{"formula": "BaSr7MnTi7O24", "sg": "#160", "xc": "r²SCAN+U", "upper limit of the phonon spectrum [cm⁻¹]": 835, "arithmetic mean of the phonon frequencies [cm⁻¹]": 320, "first-moment Debye temperature [K]": 614, "width of the largest phonon bandgap [cm⁻¹]": 161, "vibrational energy at 0 K [meV/atom]": 59.6, "isochoric specific heat capacity (298 K) [J/g·K]": 0.524}
{"formula": "ruthenium oxide (Ru2O5)", "sg": "#12", "xc": "DFT-r2SCAN", "mean on-site interatomic force constant (IFC) for Ru [N/m]": 523, "mean on-site interatomic force constant (IFC) for O [N/m]": 228}
{"formula": "α-GaTe", "case": "conduction-band electrons", "xc": "r²SCAN+SOC", "thermopower at 300 K for a doping level of 1e+18 cm⁻³ [μV/K]": -458, "thermopower at 300 K for a doping level of 1e+19 cm⁻³ [μV/K]": -269, "thermopower at 300 K for a doping level of 1e+20 cm⁻³ [μV/K]": -123, "thermopower at 300 K for a doping level of 1e+21 cm⁻³ [μV/K]": -44}
{"formula": "cadmium beryllium telluride (CdBeTe2)", "sg": "#122", "case": "conduction-band electrons", "xc": "HSE06+SOC", "thermopower at 900 K for a doping level of 1e+18 cm⁻³ [μV/K]": -670, "thermopower at 900 K for a doping level of 1e+19 cm⁻³ [μV/K]": -472, "thermopower at 900 K for a doping level of 1e+20 cm⁻³ [μV/K]": -284, "thermopower at 900 K for a doping level of 1e+21 cm⁻³ [μV/K]": -132}